formula  space group  functional  result
EuAlTaO5  C2/c  r2SCAN meta-GGA  energy offset ΔE to the next same-spin valence band 0.00 eV
Zn5RuNi4  Pmmm  r2SCAN meta-GGA  avg. Bader vol. (Ni) 12.0 Å3; avg. Bader vol. (Ru) 16.1 Å3; avg. Bader vol. (Zn) 11.1 Å3
MnW5  Cmmm  r2SCAN meta-GGA  tungsten 5d density of states at the Fermi energy per eV per tungsten atom 0.42; manganese 3d density of states at the Fermi energy per eV per manganese atom 0.62
ZnPd8Sb2  C2/m  r2SCAN meta-GGA  real part of the dielectric function at 633 nm -4.7; imaginary part of the relative permittivity at 633 nm 19